Computed values

When a surface Ru atom (bonded to H, 6 Al and 4 Ru, and to C of the adsorbate; 0.1 Å above the adsorbate-free surface's top heavy atom) beside intact adsorbed CoCp2 on pristine RuAl(110) (coverage 1.00 × 10¹⁴ cm⁻²) is calculated with r²SCAN ΔSCF on r²SCAN+rVV10 geometries (remark: its lab check passed, but had no case like this; partly dissociated, with a bond stretched by over 18%; may be in another magnetic state; at best metastable, as a reacted form is lower), the ΔE_B(Ru 3d5/2) relative to the substrate line is 0.21 eV, the ΔBE_initial(Ru 3d5/2) vs. substrate peak is 0.22 eV and the Ru 3d5/2 final-state shift vs. the substrate line is -0.01 eV. We ran HSE06 ΔSCF on r²SCAN+rVV10 geometries on a Ru atom (bonded to 4 O) of intact adsorbed RuO4 on chlorinated rutile TiO2(110), with 2.6 terminal Cl and 2.6 bridging Cl per nm² (coverage 0.87 × 10¹⁴ cm⁻²) (remark: not checked against measurements; less sure, as electrons probably drifted into a level that the hole pulls down; less sure for a transition metal in a compound) and found that its Ru 3d5/2 BE shift from Ru with 4 bonded O neighbors in RuO4 vapor is -1.87 eV.